[HSE06] As on Al's site near the interface of Al2O3 on cation-terminated In0.5Ga0.5As(001), 2.1 Å into the amorphous Al2O3 from interface 1, the upper cation-terminated (001) face of In0.5Ga0.5As against Al2O3, at a site bonded to 6 O (remark: one site in one model; this method missed its lab check): isotropic 75As hyperfine parameter at the most spin-polarized atom in charge state +1 = 6324.7 MHz
[HSE06] Ga vacancy near the interface between HfO2 and GaAs(110), 1.1 Å into the GaAs from interface 2, the lower (110) face of GaAs against HfO2, at a site bonded to 3 As + 1 O (remark: one site in one model; the defect moves or rebonds away from this site; this method missed its lab check): isotropic 75As hyperfine parameter at the most spin-polarized atom in charge state 0 = 228.0 MHz
[HSE06] regular As-As bond with added NH near the interface of Al2O3 on As-terminated GaAs(001), 1.0 Å into the GaAs from interface 1, the upper As-terminated (001) face of GaAs against Al2O3 (remark: one site in one model; the defect moves or rebonds away from this site; this method missed its lab check): isotropic 75As hyperfine parameter at the most spin-polarized atom in charge state +1 = 90.7 MHz